ωB97M-V//r2SCAN+rVV10 run on methylated amorphous SiO2 (a model of SiOCH), with 2.8 Si-CH3 and 1.4 OH per nm², reaction OH* + toluidine → C7H8N* + H2O (toluidine = p-toluidine), 1.45 nm² cell (remark: r2SCAN+rVV10 missed its lab check on barriers; one patch of a glass that a learned potential made; the slab may have a lower form) finished: energy barrier with respect to the adsorbed state = 1.99 eV, ΔE‡ relative to the separated reactants = 0.89 eV
r2SCAN+rVV10 run on Si(100)-(2×1)-H with singly H-terminated dimer atoms, reaction Si-H* + SiMe3Cl → Si-SiMe3* + HCl (ligand exchange on a hydrogen-ended surface), surface cell area 1.18 nm² (remark: not checked against measurements) finished: activation energy with respect to the adsorbed reactant = 1.85 eV, ΔETS with reactants at infinite separation as reference = 1.56 eV, reverse barrier from the adsorbed products = 0.73 eV, Ea,overall incl. desorption (largest energy increase from any state to a later one) = 1.85 eV